{"compound": "amorphous TiO₂ with 4.1 OH per 100 Å² of surface", "system": "reaction MoF6 → MoF5* + F*, in-plane cell area 1.46 nm²", "method": "r2SCAN+rVV10", "remark": "one patch of a glass that a learned potential made", "Mo-O distance at the transition state (a bond that the reaction forms) [Å]": 1.88, "F-Ti distance at the transition state (a bond that the reaction forms) [Å]": 1.86, "Mo-F distance at the transition state (a bond that the reaction breaks) [Å]": 2.64, "lower bound on the transition state's imaginary frequency [cm-1]": 90}